Calculated properties

Calculations on tetragonal ScV4Ru5 [P4/mmm, tetragonal] with r²SCAN yield a unit-cell edge length a of 3.014 Å, a cell length c of 15.30 Å, a density of 9.013 g/cm³, a nearest-neighbor distance averaged over all atoms of 2.579 Å and a shortest interatomic distance d_min of 2.544 Å.
With HSEsol, we obtain for a 2D form of rhombohedral InTe [R-3m, rhombohedral] (2 layers) an IP of 5.49 eV.
Calculations on Ir2Cu2S5O [P1] with LDA (remark: doubtful: it includes the strain energy of another functional's geometry) yield a mixing enthalpy with respect to C2/m IrCuO3 and C2/m IrCuS3 of 56.82 meV/atom.
Calculations on a (10-10)-oriented surface of Hf2AlC MAX phase [P6_3/mmc, hexagonal] (8.4 Å film) with HSE yield a calculated band gap of 0.00 eV.
With HSE, we obtain for Ni_Ga in GaN (1 in 18) (remark: doubtful: it includes the strain energy of another functional's geometry) a substitution energy E_sub of 2.59 eV.
With SCAN+rVV10, we obtain for neutral V_Cd in tetragonal Mg3Cd2ZnTe6 [P-4m2, tetragonal] (48-atom cell) (remark: doubtful: the moment doesn't fit the electron count, so bands are partly filled on this k-mesh) a total spin moment m_s of the cell of 1.531 μB and a largest single-site spin moment (m_max) of 0.222 μB.
Calculations on neutral Co_Ge in hexagonal Co6BGe2 [P-62m, hexagonal] (27-atom cell) with HSE (remark: doubtful: the cells may be in different spin or electronic states, so their differences needn't come from the stated change) yield a density of electronic states g(E) within roughly 0.4 eV on either side of the Fermi level of 0.235 states/eV per atom and a degree of spin polarisation around E_F of -36.71 %.
With r²SCAN, we obtain for orthorhombic Li2RaGeTe2Se2 [Fmm2, orthorhombic] a hole conductivity effective mass (directional harmonic mean) of 0.793 m_0 and a mixing enthalpy with respect to I-42m Li2RaGeSe4 and I-42m Li2RaGeTe4 of 14.53 meV/atom.
With r²SCAN, we obtain for P substituting for O in rock-salt ZnO [Fm-3m] (1 in 27) a unit-cell edge length a of 4.306 Å, an average distance from the dopant site to its 6 nearest neighbors of 2.297 Å and a volume change per atom of 2.743 %.
With LDA, we obtain for monoclinic SrTcO3 [C2/m, monoclinic] an effective mass of electrons of 1.50 m_0.
With PBEsol+SOC, we obtain for tetragonal Mn5FeCo4 [P4/mmm, tetragonal] a density of electronic states g(E) within roughly 0.2 eV on either side of the Fermi level of 0.942 states/eV per atom, a largest single-site spin moment (m_max) of 2.787 μB and a largest magnitude of the atomic orbital moment μ_L of 0.045 μB.
Calculations on a neutral H interstitial in AgIn4AlSe8 [P-42m] (28-atom cell) with r²SCAN yield a largest host-atom relaxation distance of 0.521 Å.